DFT results

Compound	System	Theory	Remark	Free energy of adsorption with harmonic vibrational contributions at 200 °C and 10 Pa [eV]	Free energy of adsorption with harmonic vibrational contributions at 300 °C and 10 Pa [eV]	Free energy of adsorption with harmonic vibrational contributions at 400 °C and 10 Pa [eV]
Al(C2H5)2(acac) adsorbed on Al-terminated NiAl(100)	acac: acetylacetonate	optB88-vdW//rev-vdW-DF2	the same calculation in rev-vdW-DF2 missed its lab check on binding energies	-1.78	-1.45	-1.12
CH3CHCH2 adsorbed on Al-terminated Ni2Al3(10-11)	-	r²SCAN+rVV10//rev-vdW-DF2	the same calculation in rev-vdW-DF2 missed its lab check on binding energies	-0.37	-0.10	0.17
cyclo[CH2CH2CH2CH2CH2] adsorbate on the Al/Cu-terminated (101) surface of the θ phase of CuAl2	-	rev-vdW-DF2	this method missed its lab check on binding energies	0.75	0.97	1.19